crystal	symmetry	functional	remark	result	measured
18R-ZnS	-	GGA-PBEsol	-	static dielectric constant ε0 9	ZnS (ZnS type): static permittivity 8.3
tetragonal Al2S2Te	I41md, tetragonal	LDA	-	CBM effective mass 0.34 m₀	-
tetragonal ordered Zr0.5Ti0.5TaSi	I4mm, tetragonal	GGA-PBEsol	doubtful: it relaxed to a cell whose proportions differ from the given one's by over 8%	calculated E_gap 0.0 eV	-
BeCuAgGeS4	I-4	HSE	-	softest optical mode frequency at q = 0 (negative if unstable) 70.66 cm-1	-